Simulation summary

| Formula | Space group | System | Method | Remark | Result |
|---|---|---|---|---|---|
| Ni$_{4}$Pd$_{2}$Co | R3m, #160 | - | DFT-r2SCAN | - | net magnetic moment μ 0.81 μB per atom |
| Ir$_{4}$FeLa$_{2}$Ge$_{3}$ | P$\bar{4}$m2, #115 | - | PET-OMat-S (machine-learned potential) | not the ground state | frequency of the lowest Γ-point optical mode (negative values denote imaginary frequencies) 57.00 cm-1 |
| SnGeIn4Se8 | R3m | - | MACE-MPA-0 (machine-learned potential) | without LO-TO splitting | highest phonon wavenumber at q = 0 (without LO–TO splitting) 155 cm-1 |
| AlPt$_{2}$ | Pnma, #62 | biaxially strained by +2.4% in the (010) plane | DFT-r2SCAN | - | calculated bandgap energy 0.00 eV |